{"compound": "monoclinic Pt₂GeSi", "space_group": "#11", "method": "DFT-PBE", "ΔEf [eV/atom]": -0.56}
{"compound": "rhombohedral Al₃InO₆", "space_group": "#146", "method": "DFT (LDA)", "remark": "doubtful: it includes the strain energy of another functional's geometry", "ΔEf [eV/atom]": -2.94}
{"compound": "tetragonal InSc₂YN₄", "space_group": "#119", "method": "DFT-PBE", "ΔEf [eV/atom]": -1.26}
{"compound": "monoclinic ZrHfSe₂Te₂", "space_group": "#10", "method": "PBE+D3(BJ)", "ΔEf [eV/atom]": -1.09}